HSE06-D3(BJ)//r²SCAN+rVV10 gives the reaction N-H* + HfCl4 → N-HfCl3* + HCl at a full inhibitor layer of CF3COOH (bound by CF3COOH + NH2* → C2O2F3* + NH3; 3.4 per nm²), less one molecule per cell, on a-Si3N4 slab terminated by NH2 (4.3 nm⁻²) and NH (4.3 nm⁻²) (surface cell area 1.16 nm²) (remark: not checked against measurements; its edge-sharing tetrahedra may be unusually reactive; one patch of a glass that a learned potential made; the slab has a lower form) a transition-state energy relative to the separated reactants of -0.10 eV, a barrier height measured from the adsorbed state of 0.96 eV, an inhibitor-induced shift in transition-state energy (inhibited minus uninhibited surface, each at its best site) of 1.40 eV, a reaction energy from the separated reactants to the adsorbed products of -0.37 eV and a net reaction energy with reactants and products at infinite separation of -0.06 eV. r²SCAN+rVV10 predicts that the reaction MoO2Cl2 → MoOCl2* + O* at a full inhibitor layer of 3-hexyne (bound by hexyne → C6H9* + ½ H2; 3.2 per nm²), less one molecule per cell, on bare Ru(0001) surface (surface cell area 1.57 nm²) (remark: not checked against measurements; from a constrained structure, not a true saddle) has a transition-state energy relative to the separated reactants of -1.25 eV and an inhibitor-induced shift in transition-state energy (inhibited minus uninhibited surface, each at its best site) of 1.81 eV.